First-principles data

Within r2SCAN+rVV10, In(IO3)3 (R-3) is found to have a highest phonon frequency of 858 cm-1, a highest longitudinal phonon frequency at gamma of 846 cm-1, a mean phonon frequency of 349 cm-1, a Debye temperature of the mean phonon frequency of 669 K, a widest phonon gap of 249 cm-1 and a zero point energy of 64.9 meV/atom.
FeSnB2O6 (P-1, No. 2) was studied in r2SCAN+U, where its highest phonon frequency equals 1388 cm-1, its highest longitudinal phonon frequency at gamma equals 1388 cm-1, its mean phonon frequency equals 535 cm-1, its Debye temperature of the mean phonon frequency equals 1027 K, its widest phonon gap equals 269 cm-1 and its zero point energy equals 99.6 meV/atom.